Compound, Case, Functional, Remark, ΔE_mix vs. isostructural 2D InGaO₂ and 2D NaGaO₂ [meV/atom]
Na2InGa3O6, sheet, PW91, doubtful: it includes the strain energy of another functional's geometry, -101.3